Calculated properties

When a neutral Se-on-Ag antisite defect (site 3 of 3) in SnAg5Se6 (C2/m, No. 12) (36 atoms/cell) is calculated with BLYP, the density of states N(E) averaged over approximately EF ± 0.4 eV is 0.410 states/eV per atom.